DFT results

HSE06 hybrid DFT predicts that a two-dimensional structure of CaCl12Mg4Zn (remark: doubtful: it includes the strain energy of another functional's geometry) has an alloy formation energy referenced to the corresponding Mg2CaCl6 and Mg2ZnCl6 sheets of 5.057 meV/atom.